Computed values

* Si(111), with one H on each top Si atom, etch step (*Si)GeHCl2 + H2O(g) → *SiH + GeHCl2(OH)(g) (H2O breaking the last Ge-Si back bond), 1.15 nm² cell: HSE06-D3(BJ)//r²SCAN+rVV10 (remark: its k-points omit Γ, so the gap may be too wide) slab LUMO energy vs. vacuum after reaction, with any gas-phase product removed -3.46 eV
* wurtzite-type Ga0.75Sc0.25N with indium substituted on 2.08% of the cation sites, fully relaxed, single Ga35Sc12InN48 SQS, single domain: DFT-r2SCAN (remark: not checked against measurements) elastic tensor component C11 296 GPa, elastic tensor component C12 136 GPa, elastic tensor component C13 116 GPa, elastic tensor component C33 268 GPa, elastic tensor component C44 80 GPa
* reaction SiH2(OH)-SiF3 + HF2⁻ (Si-Si cleavage, aqueous, Si cluster model), 3 additional explicit H₂O, etchant at 1 mol L⁻¹, associative reaction path: PBE0-D3(BJ)/SMD//B3LYP-D4 (remark: this method missed its lab check) activation free energy at 25 °C (largest rise from the reactants or any earlier minimum) 33.5 kJ mol⁻¹, per-bond log10 TST rate (rate in s⁻¹) for 1 M etchant at T = 25 °C 6.9
* the aqueous cleavage of the Si-C bond of Si(OH)F2-CH2SiH3 (a cluster model of SiC or SiCO) by HF, 3 further explicit waters, etchant at 1 mol/L, associative path: PBE0-D3(BJ)/SMD//B3LYP-D4 (remark: this method missed its lab check; the change with temperature is unreliable) per-bond log10 TST rate (rate in s⁻¹) for 1 M etchant at T = 80 °C -10.0
* GaN (wurtzite), Mg content 8.33% and Hf content 8.33% of cation sites, film orientation (0001), 0% biaxial strain, Ga40Mg4Hf4N48 simulation cell, one quasi-random structure: r²SCAN+rVV10 (remark: this method missed its lab check) optical dielectric constant normal to the c-axis 5.50, optical dielectric constant along the c-axis 5.69
* breakdown of Al(CH2CHCH2)I2 already adsorbed on Al/Ir-terminated IrAl(110) into AlI2* and CH2CHCH2*: harmonic transition-state theory on r²SCAN+rVV10//rev-vdW-DF2 (remark: the same calculation in rev-vdW-DF2 missed its lab check on barriers) log10 of the forward rate constant in s⁻¹ at 200 °C 1.2, log10 of the forward rate constant in s⁻¹ at 300 °C 3.4, log10 of the forward rate constant in s⁻¹ at 400 °C 4.9, log10 of the reverse reaction rate per site in s⁻¹ at unit coverages and 300 °C 3.7, log10 of the reactive sticking coefficient at 300 °C 0.0
* EtCOOH adsorbed on amorphous Si3N4 with 4.3 NH2 and 4.3 NH per nm², coverage 0.86 per nm², intact: r²SCAN+rVV10 (remark: not checked against measurements; one small patch, and a learned potential made the glass; the surface is metastable, as it has a lower form) adsorption energy, negative when adsorption is favourable -1.06 eV
* perovskite SrTiO3, (001) film at +3% biaxial strain, space group Ima2, pseudocubic axes a ≤ b: DFT (LDA) (remark: not checked against measurements) unit cell parameter a 3.969 angstrom, lattice parameter b 3.969 angstrom, c lattice parameter 3.771 angstrom, V per formula unit 59.41 Å³, average cation–anion–cation bond angle between linked octahedra 166.6 degrees